Calculated properties

According to PET-OMAD-S (machine-learned potential), TaPdRhAl (I4/mmm) has a volume of 14.5 Å³/atom. According to HSE06, Ta2SiC (R-3m) (on the lattice of Ta2GaC) has a density of states within about 0.2 eV of the Fermi level of 0.537 states/eV per atom and a mean Fermi velocity of 5.957 10⁵ m/s. According to vdW-DF2, TiPd2 (I4/mmm) (+3% axial strain along [100] at fixed cross-section) has a lowest optical phonon at the zone centre (negative if imaginary) of 103.0 cm⁻¹. At the LDA level, orthorhombic SiS2 (Ibam) (remark: doubtful: it relaxed to a cell whose proportions differ from the given one's by over 8%) shows a formation energy of -0.74 eV/atom. In experiments on SiS2 (Ibam), the formation enthalpy is -250.6 kJ/mol (298 K). At the SevenNet-0 (machine-learned potential) level, GaSn3C3N (Pm) shows a lowest optical phonon at the zone centre (negative if imaginary) of 91.37 cm⁻¹. According to PBEsol, TiGeO4 (I-4m2) (in the TiSnO4 lattice) has a lowest optical phonon at the zone centre (negative if imaginary) of 138.1 cm⁻¹, a mean electronic relative permittivity of 5.795, a long-wavelength refractive index (mean over directions) of 2.407 and a birefringence (extraordinary less ordinary index) of 0.053. According to optPBE-vdW, Re4CoNiSn6 (Immm) has a volume of 20.0 Å³/atom. According to r²SCAN, Cu3Ni3Sn2 (Fmmm) (biaxially strained by +1.5% in the (100) plane) has a lattice constant a of 7.150 Å, a lattice constant b of 7.605 Å, a lattice constant c of 7.824 Å, a density of 9.431 g/cm³, a mean distance to the nearest neighbour of 2.610 Å and a shortest distance from Cu to its first shell of neighbours of 2.610 Å. At the r²SCAN+D3(BJ)-ATM level, In4BAs2PSb2 (Cm) (biaxially strained by -0.8% in the (001) plane) shows an energy relative to the unstrained cell of 1.178 meV/atom and a mean in-plane stress, positive in tension of -0.898 GPa. At the MACE-MPA-0 (machine-learned potential) level, HfNbCAl (P63mc) shows a volume of 15.8 Å³/atom. At the HSE06 level, Y2TeSeH2 (P-6m2) shows a computed smallest direct gap of 2.269 eV. According to HSE06, HfRh2Zn (Pmmm) (on the lattice of TaRh2Zn) has a density of states within about 0.2 eV of the Fermi level of 0.235 states/eV per atom and a mean Fermi velocity of 6.472 10⁵ m/s. According to TM, Na2TiCrTe4 (P2/m) has a formation energy of -0.68 eV/atom. According to r²SCAN, AgSi2P3 (Imm2) (remark: without LO-TO splitting) has a highest zone-center phonon frequency of 530 cm-1. At the HSE06 level, Li2CdSiSe4 (I-4) (-0.8% [100] uniaxial strain) (remark: without LO-TO splitting) shows a highest zone-center phonon frequency of 420 cm-1. At the SevenNet-l3i5 (machine-learned potential) level, ScIn3AlN5 (R3m) (+3% uniaxial strain along [1-100]) shows a lowest optical phonon at the zone centre (negative if imaginary) of 52.56 cm⁻¹. At the PBEsol level, VH4O2Cl2 (C2/m) (remark: not the ground state) shows a computed band gap of 0.86 eV. According to HSE06, BaMgCdSb2 (F222) has a volume of 30.9 Å³/atom. According to BLYP, Zr2SbS (R3m) (in the Ti2SbS lattice) has a density of states within about 0.2 eV of the Fermi level of 0.471 states/eV per atom and a mean Fermi velocity of 5.883 10⁵ m/s. According to PET-OMat-S (machine-learned potential), Cd2HgZnS4 (Cm) has a lowest optical phonon at the zone centre (negative if imaginary) of 30.64 cm⁻¹. At the PBEsol+D3(BJ) level, LiMgTeI (R3m) shows a volume of 31.3 Å³/atom. According to r²SCAN, TaAuAg (P4/nmm) has a volume of 17.4 Å³/atom. According to PET-OMat-S+D3(BJ) (machine-learned potential), Cs3WO3F3 (R3) has a volume of 22.1 Å³/atom. At the PBEsol level, NbRhCu4 (F-43m) (P = 9 GPa) shows a density of states within about 0.2 eV of the Fermi level of 0.322 states/eV per atom. At the MACE-MPA-0+D3(BJ) (machine-learned potential) level, LiNbOsGe (F-43m) shows a bulk modulus of 244 GPa. At the PET-OMAD-S (machine-learned potential) level, SrNbNO2 (P4mm) shows a shear modulus (Hill average) of 59.08 GPa, a Young's modulus (Hill average) of 149.1 GPa, an elastic constant C11 of 288.7 GPa, an elastic constant C12 of 99.88 GPa, an elastic constant C13 of 87.77 GPa and an elastic constant C33 of 76.53 GPa. At the r²SCAN level, antifluorite lithium telluride (biaxially strained by -1.5% in the (001) plane) shows a lowest optical phonon at the zone centre (negative if imaginary) of 259.8 cm⁻¹, a mean electronic relative permittivity of 4.587, a long-wavelength refractive index (mean over directions) of 2.142 and a birefringence (extraordinary less ordinary index) of 0.011. According to r²SCAN, Pb4Sn2SeTe5 (P3m1) has a volume of 33.1 Å³/atom. At the PBEsol on HSE06 bands with spin–orbit coupling level, Be2SSe (P-4m2) (remark: doubtful) shows a hole mobility at 300 K (in the basal plane) of 242.8 cm²/(V s), a hole mobility at 300 K (along c) of 198.2 cm²/(V s), a hole mobility at 300 K (along the stress) of 242.8 cm²/(V s) and a hole mobility at 300 K (across the stress, on average) of 220.5 cm²/(V s). According to optB88-vdW, CsIrS2 (R3m) has a computed smallest direct gap of 1.400 eV. According to rSCAN, Zr2SnN (R-3m) (remark: doubtful: it includes the strain energy of another functional's geometry) has a formation energy of -1.20 eV/atom. At the HSE12 level, SnTe2 (tin ditelluride) (R-3m) (in the TiTe2 lattice) shows a computed band gap of 0.00 eV.